Computed values

[DFT (PBEsol)] W monomer on Mo(110) with a quarter of the first-layer atoms replaced by Mn (remark: the added element's arrangement is assumed): ΔE_ex (exchange with a surface atom) = -0.417 eV